- interstitial O near the interface of monoclinic HfO2(001) on amorphous SiO2, 2.3 Å into the monoclinic HfO2 from interface 2, bonded to 3 Hf at charge 0, bonded to 3 Hf at charge -2: r2SCAN meta-GGA (remark: one site in one model; the defect moves or rebonds away from this site; its depth differs with its charge; the same calculation in HSE06 missed its lab check) (0/-2) charge transition level above the VBM of monoclinic HfO$_{2}$ 1.31 eV